{"compound": "dissociation of adsorbed IrCl(CO)3 into adsorbed Ir(CO)3 and Cl on B-precovered Ir(111) (21.3 B atoms per nm²)", "system": "in-plane cell area 1.03 nm²", "method": "harmonic transition-state theory on optB88-vdW//rev-vdW-DF2", "remark": "the same calculation in rev-vdW-DF2 missed its lab check on clean surfaces' barriers; the surface itself rearranges; an adsorbed state may be short-lived; the layer rearranges into a higher form than its reference, and a lower one may exist; the search may have missed a lower arrangement of the layer; no saddle, as the path falls straight to the products; may be too fast, as any rise to the separated fragments isn't counted", "log10 of the forward rate constant in s⁻¹ at 200 °C": 11.8, "log10 of the forward rate constant in s⁻¹ at 300 °C": 12.1, "log10 of the forward rate constant in s⁻¹ at 400 °C": 12.3}
{"compound": "SiO2 on 4H-SiC(11-20)", "system": "O atom (bonded to 2 Si at 1.58 to 1.59 Å with an angle of 161°; 4.7 Å from the defect's centre; 4.9 Å into the amorphous SiO2 from the interface) at an O vacancy (charge 0; 2.0 Å into the amorphous SiO2 from the interface) in a stack", "method": "HSE06", "remark": "one small model of the interface", "O IAO charge (ground state) [e]": -0.93}